DFT results

## the aqueous cleavage of the Si-N bond of SiH(NH2)2-NHSiH3 (a cluster model of hydrogen-rich nitride or polysilazane) by water (helped by H3PO4), 3 further explicit waters, etchant at 1 mol/L, associative path
PBE0-D3(BJ)/SMD//B3LYP-D4 results
remark: this method missed its lab check
Gibbs energy of the third reaction intermediate (adduct) minus the summed Gibbs energies of the individual reactants at 25 °C: -39.0 kJ mol⁻¹
ΔG(INT4) vs. separated reactants (adduct, 25 °C): -50.4 kJ mol⁻¹
G_rel of the 5th TS (Si-O bond scission, T = 25 °C, referenced to separated reactants): -27.3 kJ mol⁻¹
Gibbs free energy at 25 °C of adduct intermediate Int5 referenced to the infinitely separated reactants: -66.7 kJ mol⁻¹
relative Gibbs energy of adduct IM6 at 25 °C (separated reactants = 0): -24.4 kJ mol⁻¹
relative Gibbs energy of adduct IM7 at 25 °C (separated reactants = 0): -48.3 kJ mol⁻¹

## low-quartz SiO2(0001), initially bare with surface Si-O-Si linkages, after 1.4 O per square nanometer are each substituted with 2 F, reaction O(surface) + 2 HF(g) → 2 F(surface) + H2O(g), surface unit cell of 1.44 nm²
rev-vdW-DF2//r²SCAN+rVV10 results
remark: not checked against measurements
avg. reaction energy, zero to current coverage: -1.66 eV
interval-averaged reaction energy (coverage from 0.7/nm² to the current coverage): -1.59 eV

## wet-etch reaction in which liquid water breaks the Si-Si bond of silicon modeled as a SiH(OH)2-SiH3 cluster, adduct-free direct route in pure H₂O, 3 explicit waters in addition to the reactants
DLPNO-CCSD(T)/CBS//B3LYP-D4 plus ωB97M-V/SMD solvation results
remark: this method missed its lab check; the change with temperature is unreliable
base-10 logarithm of the per-bond Eyring rate (s⁻¹) in neat water at 80 °C: -4.4
base-10 logarithm of the per-bond Eyring rate (s⁻¹) in neat water at 160 °C: -2.8

## clean Ru(0001), C atom (bonded to 2 H and 2 C, and to Ru of the surface) of intact adsorbed 3-hexyne, adsorbate coverage of 0.99 per nm²
PBEsol ΔSCF on r²SCAN+rVV10 geometries results
remark: its lab check passed, but had no case like this
EB(C 1s) (EF = 0, calibrated to one experimental line): 284.83 eV

## amorphous InGaZnO4, Ga atom (with a share of the trapped electrons; neighbours O at 1.86, 1.87 and 1.99 Å; nearest metal Zn at 2.34 Å; 3.66 Å from the defect) at interstitial H (charge -1; as a hydroxyl; nearest metals Zn at 2.4 Å, Zn at 2.5 Å, Zn at 2.6 Å, In at 2.6 Å and Ga at 2.8 Å)
r²SCAN results
remark: not checked against measurements; a learned potential made the glass; it may ionize in a larger cell; metals trap two of the electrons, and in HSE06 such forms are almost never as stable as charge +1; without the cell's charged background, about 0.2 eV higher per unit of positive charge; with the core hole its sign may differ
Ga 1s binding energy shift without final-state effects, relative to the Ga average in the defect-free film: -0.23 eV
defect-induced initial-state shift in the Ga 1s binding energy of the same atom: -0.26 eV

## initially bare Rh(100), after adsorbing 10.5 O per nm², 1.15 nm² cell
r²SCAN+rVV10 results
remark: a rebuilt layer, which a real surface needn't reach; its electronic state is in doubt
broken back-bond count per simulation cell: 16

## thermal-mode ALD of Mo3Si, step 1 MoCl5, step 2 SiCl4, step 3 H2, on the Si-terminated Mo3Si(110) growth surface, doses: 10 Pa for 2 s then 100 Pa for 10 s then 100 Pa for 10 s, with 5 s purges
a mean-field microkinetic model on rev-vdW-DF2 (worse than guessing on published processes) results
remark: this model missed its lab check; no growth of Mo3Si; that may be false, as this functional puts deposition too far uphill
net growth per cycle (GPC) of Mo at 100 °C: 0.00 atoms/nm²
net growth per cycle (GPC) of Si at 100 °C: 0.00 atoms/nm²
net growth per cycle (GPC) of Mo at 200 °C: 0.00 atoms/nm²
net growth per cycle (GPC) of Si at 200 °C: 0.00 atoms/nm²

## Nb3B3C (Cmcm), DFT-r2SCAN optimised structure, c0 < a0 < b0
r²SCAN results
G/A (ballistic) across (001): 0.514 ×10¹⁵ S/m²
G/A (ballistic) across (100): 0.546 ×10¹⁵ S/m²
G/A (ballistic) across (010): 0.217 ×10¹⁵ S/m²
G/A (ballistic) across (110): 0.543 ×10¹⁵ S/m²
G/A (ballistic) across (101): 0.511 ×10¹⁵ S/m²
G/A (ballistic) across (011): 0.512 ×10¹⁵ S/m²